With r²SCAN, we obtain for cadmium telluride (CdTe) (space group F-43m) (in tension along [221], other stresses relaxed) (remark: this method missed its lab check) an ideal tensile strength (first peak of the true stress) of 5.70 GPa and a ratio of the ideal strength to the Young's modulus of 0.125.